Simulation summary

* HCHO* → CH2* + O* on Ir(111) with 2.5 Me-amd per nm², 1.61 nm² cell, Me-amd: N,N'-dimethylacetamidinate: harmonic transition-state theory on RPBE//rev-vdW-DF2 (remark: any barrier to entering the layer is left out) log10 of the reactive sticking probability at 300 °C, assuming no blocking by the layer -11.6
* reaction Ni(acac)2* → Ni(CH3C(O)CC(CH3)O)(acac)* + H* on Al/Ni-terminated NiAl(110) precovered with 3.0 C2H5 per nm², 1.64 nm² cell, acac: acetylacetonate: harmonic transition-state theory on optB88-vdW//rev-vdW-DF2 (remark: the same calculation in rev-vdW-DF2 missed its lab check on clean surfaces' barriers; any barrier to entering the layer is left out; may be too fast, as any rise to the separated fragments isn't counted) log10 of the reactive sticking probability at 300 °C, assuming no blocking by the layer -3.6
* the reaction HCOOH* → COOH* + H* on Mo(321) precovered with 3.0 (CH3)3CN per nm², 1.67 nm² cell: harmonic transition-state theory on rev-vdW-DF2 (remark: this method missed its lab check on clean surfaces' barriers; the layer has a lower arrangement that the search missed; counts from the reactant's rearranged layer; the search may have missed a lower arrangement of the layer; any barrier to entering the layer is left out) log10 of the reactive sticking probability at 300 °C, assuming no blocking by the layer 0.0
* the reaction CoH(PF3)4* → Co(PF3)4* + H* on Co/Si-terminated CoSi(100) precovered with 2.6 N(CH3)2 per nm², 1.56 nm² cell: harmonic transition-state theory on rev-vdW-DF2 (remark: this method missed its lab check on clean surfaces' barriers; may be too fast, as any rise to the separated fragments isn't counted) log10 of the reactive sticking probability at 300 °C, assuming no blocking by the layer -3.3